Simulation summary

Crystal; Space group; Functional; Remark; net magnetization [μ_B/atom]
Tb2MgS4; Fd-3m; HSEsol; 4f moments left out; 0.0
YMnInO5; Cm, No. 8; r2SCAN+U; -; 0.0
Sc2Co3Ni5; R3m; r2SCAN meta-GGA; the magnetic order is undecided; 0.6
Ta4Mo8Ga3AlB16; Pmmm, No. 47; r2SCAN meta-GGA; -; 0.0
Al2TeS5; P-1, No. 2; r2SCAN+rVV10; -; 0.0
Co3SnSi; P4/nmm, No. 129; r2SCAN meta-GGA; the magnetic order is undecided; 0.9
PdPt2Au; R-3m; r2SCAN meta-GGA; the magnetic order is undecided; 0.1
SrSnO; C2/m, No. 12; r2SCAN meta-GGA; -; 0.0
Mn2InUO6; R3, No. 146; r2SCAN+U; -; 0.1
BeGa2Te2; Ibam, No. 72; r2SCAN+rVV10; -; 0.0
Zn3Mn5O8; Pmc2_1, No. 26; r2SCAN+U; -; 0.0
CuGa2RhS5; R3m, No. 160; r2SCAN+rVV10; -; 0.0
FeCrV2O8; P1; r2SCAN+U; the magnetic order is undecided; 0.0
Pt2FeAl; I4/mmm, No. 139; r2SCAN meta-GGA; -; 0.9
Ga3AlO6; Pna2_1, No. 33; r2SCAN meta-GGA; -; 0.0
BiZn2Mn2GaTe4; Imm2, No. 44; r2SCAN+rVV10; -; 0.0